First-principles data

Calculations on PtGe2Te2Se2 (C2/m) with r²SCAN+rVV10 yield a bulk modulus divided by modulus of rigidity of 1.45, a speed of sound (longitudinal) of 3.14 km/s, a shear sound velocity of 1.88 km/s, an average acoustic velocity of 2.08 km/s, a ΘD of 211 K and a κph,min of 0.45 W/mK.
Calculations on LaBS3 (C2/m) with r2SCAN meta-GGA yield a bulk modulus divided by modulus of rigidity of 3.31, a speed of sound (longitudinal) of 4.67 km/s, a shear sound velocity of 2.16 km/s, an average acoustic velocity of 2.44 km/s, a ΘD of 269 K and a κph,min of 0.69 W/mK.